{"compound": "NaCl-type PuAs", "method": "PBEsol", "a [Å]": 5.761, "volumetric mass density [g/cc]": 11.08, "nearest-neighbor distance averaged over all atoms [Å]": 2.881, "average distance from As to its 6 nearest neighbors [Å]": 2.881, "observed": "a = 5.861 Å (NaCl type), density 10.39 g/cm³ (NaCl type, X-ray density, X-ray diffraction)"}
{"compound": "Pd2AuCuSn4 intermetallic", "system": "(10-10) surface slab, thickness ≈ 11 Å", "method": "PBEsol", "a [Å]": 4.121, "b [Å]": 10.85, "nearest-neighbor distance averaged over all atoms [Å]": 2.661, "distance between the outermost atomic planes [Å]": 9.335}
{"compound": "La5Ga2 intermetallic", "space_group": "C2/c, #15", "system": "substitutional Si on the Ga site (SiGa), 1 in every 8 substituted", "method": "r²SCAN", "remark": "doubtful: the cells may differ in a second way, such as a distortion that only some of them made, so their differences needn't come from the stated change", "a [Å]": 10.52, "b [Å]": 15.44, "c [Å]": 6.780}
{"compound": "Mg2Cd3HgTe6 (magnesium cadmium mercury telluride)", "space_group": "P-4m2, #115", "system": "substitutional In on the Mg site (InMg), 1 in every 8 substituted", "method": "r²SCAN", "a [Å]": 4.658, "c [Å]": 19.46, "⟨d⟩ from the doped site to its 4 NNs [Å]": 2.895, "relative change in mean atomic volume [%]": 1.036}